Calculated properties

W(NtBu)2(NMe2)2 adsorbed on Si(111), with one CH3 on each top Si atom, coverage 0.65 per nm², intact / r²SCAN+rVV10 (remark: not checked against measurements) / electronic adsorption energy ΔE_ads, exothermic negative: -0.64 eV